According to DFT-r2SCAN, CdGeAsP (#24) has a frequency of the highest optical mode at Γ in the computed cell of 354.9 cm-1 and a mixing energy relative to CdGeP₂ and CdGeAs₂ in the I-42d structure of 5.783 meV atom⁻¹.

At the DFT-r2SCAN level, K₃Bi₃TeS₂Se₃ (#8) shows a frequency of the highest optical mode at Γ in the computed cell of 211.8 cm-1 and a mixing energy relative to KBiSSe and KBiTeSe in the R3m structure of 16.03 meV atom⁻¹.

At the DFT-PBEsol level, ScIn3N4 (P-43m) shows a frequency of the highest optical mode at Γ in the computed cell of 609.1 cm-1 and a mixing energy relative to InN and ScN in the F-43m structure of 9.439 meV atom⁻¹.

At the PBE0 level, TiSn3O8 (C222) shows a frequency of the highest optical mode at Γ in the computed cell of 804.9 cm-1 and a mixing energy relative to TiO₂ and SnO₂ in the I41/amd structure of 18.36 meV atom⁻¹.

At the DFT-r2SCAN level, Al₂InBNP₃ (#8) shows a frequency of the highest optical mode at Γ in the computed cell of 835.0 cm-1 and a mixing energy relative to Al₃BNP₃ and In₃BNP₃ in the Cm structure of -68.39 meV atom⁻¹.

According to PET-OMat-S (machine-learned potential), SiSSe (#9) has a frequency of the highest optical mode at Γ in the computed cell of 502.9 cm-1.

At the DFT (LDA) level, Rb2PdClF2Br (Amm2) shows a frequency of the highest optical mode at Γ in the computed cell of 512.6 cm-1.

According to SevenNet-0+D3(BJ) (machine-learned potential), Y₄In₂O₉ (#8) has a frequency of the highest optical mode at Γ in the computed cell of 616.6 cm-1.

At the DFT-PBEsol level, MgZn5S2Se2Te2 (P1) shows a frequency of the highest optical mode at Γ in the computed cell of 354.1 cm-1 and a mixing energy relative to Zn₃SSeTe and Mg₃SSeTe in the Cm structure of 18.12 meV atom⁻¹.

According to DFT-r2SCAN, Hg₈S₆TeSe (#6) has a frequency of the highest optical mode at Γ in the computed cell of 270.1 cm-1 and a mixing energy relative to Hg₄S₃Se and Hg₄S₃Te in the Pmn21 structure of 1.643 meV atom⁻¹.

At the DFT-HSE06 level, Ba₂InRh₃O₈ (#160) shows a frequency of the highest optical mode at Γ in the computed cell of 598.6 cm-1.

According to DFT-r2SCAN, Y2S3 (C2/c) has a frequency of the highest optical mode at Γ in the computed cell of 321.6 cm-1.

According to DFT-HSE06, BaLiP (P63/mmc) has a frequency of the highest optical mode at Γ in the computed cell of 359.5 cm-1.

According to vdW-DF-C09, SrH₄O₂BrCl (#8) has a frequency of the highest optical mode at Γ in the computed cell of 3351 cm-1.

At the DFT (LDA) level, NaAgLiSb (#186) shows a frequency of the highest optical mode at Γ in the computed cell of 344.4 cm-1.

According to DFT-r2SCAN, LaSnSiSb (Pmmm) has a frequency of the highest optical mode at Γ in the computed cell of 179.1 cm-1.